First-principles data

crystal & symmetry & theory & result \\
\hline
Tl2Mn2TiSe4 & C2/m & r²SCAN & splitting between the top valence band and the next same-spin band 0.12 eV \\
Ca2CuO3 & Immm & r²SCAN & splitting between the top valence band and the next same-spin band 1.05 eV \\
K3MnO3 & P2_1/c & r2SCAN+U & splitting between the top valence band and the next same-spin band 0.00 eV \\
CoICl & Pna2_1 & r2SCAN+U+rVV10 & splitting between the top valence band and the next same-spin band 0.08 eV \\
RbCo2F6 & C2/m & r2SCAN+U & splitting between the top valence band and the next same-spin band 0.03 eV \\
Cu3(PO4)2 & P-1 & r²SCAN & splitting between the top valence band and the next same-spin band 0.29 eV \\
CrAmTeO6 & P-31c & r2SCAN+U & splitting between the top valence band and the next same-spin band 0.00 eV \\
Ca3La2PuN6 & C2/m & r²SCAN & splitting between the top valence band and the next same-spin band 0.58 eV \\
KCrZrS4 & Pm & r²SCAN & splitting between the top valence band and the next same-spin band 0.12 eV \\
MgNiO2 & I4_1/amd & r2SCAN+U & splitting between the top valence band and the next same-spin band 0.00 eV \\
TlCo2O4 & P2/m & r2SCAN+U & splitting between the top valence band and the next same-spin band 0.62 eV \\
Ca2NbMoO6 & C2/m & r2SCAN+U & splitting between the top valence band and the next same-spin band 0.14 eV \\
Cr2WF8 & P-1 & r2SCAN+U & splitting between the top valence band and the next same-spin band 0.00 eV \\
LiBaTiF6 & C2/c & r2SCAN+U & splitting between the top valence band and the next same-spin band 0.00 eV \\
Cs3(AsF6)F & P4/mbm & r²SCAN & splitting between the top valence band and the next same-spin band 2.00 eV \\
AmTi2O6 & C2/m & r²SCAN & splitting between the top valence band and the next same-spin band 0.26 eV \\
RaRuF6 & R-3m & r²SCAN & splitting between the top valence band and the next same-spin band 0.76 eV \\
RbBiCuBr6 & P1 & r2SCAN+rVV10 & splitting between the top valence band and the next same-spin band 0.00 eV \\
K4Zn3PdF12 & Im-3m & r²SCAN & splitting between the top valence band and the next same-spin band 0.03 eV \\
Cr2XeF10 & P-1 & r2SCAN+U+rVV10 & splitting between the top valence band and the next same-spin band 0.00 eV; energy distance to the opposite-spin VBM 0.01 eV \\
α-MnMoO4 & C2/m & r2SCAN+U & splitting between the top valence band and the next same-spin band 0.06 eV \\
Cs3Ca2InCl9 & P-3m1 & r2SCAN+rVV10 & splitting between the top valence band and the next same-spin band 2.97 eV \\
RuBr4 & Cmmm & r2SCAN+rVV10 & splitting between the top valence band and the next same-spin band 0.00 eV \\
AgCu2MgO2(SeO4)2 & P1 & r²SCAN & splitting between the top valence band and the next same-spin band 0.07 eV \\
KSrCoBr5 & C2/c & r2SCAN+U+rVV10 & splitting between the top valence band and the next same-spin band 0.00 eV \\
Li4Ce3YSe8 & R-3m & r²SCAN & splitting between the top valence band and the next same-spin band 0.00 eV; energy distance to the opposite-spin VBM 1.36 eV \\
PbCuCmSe3 & Cmcm & r2SCAN+rVV10 & splitting between the top valence band and the next same-spin band 0.00 eV \\
Fr2NaMoCl6 & Fm-3m & r2SCAN+U+rVV10 & splitting between the top valence band and the next same-spin band 0.08 eV \\
Tl2Zn2CrSe4 & C2/m & r2SCAN+rVV10 & splitting between the top valence band and the next same-spin band 0.23 eV \\
Cr2Ge2O7 & C2/m & r2SCAN+U & splitting between the top valence band and the next same-spin band 0.04 eV \\
C18H24CuN6O10 & P-1 & r2SCAN+rVV10 & splitting between the top valence band and the next same-spin band 0.43 eV; energy distance to the opposite-spin VBM 0.47 eV \\
inverse spinel NiAl2O4 & Imma & r2SCAN+U & splitting between the top valence band and the next same-spin band 0.19 eV \\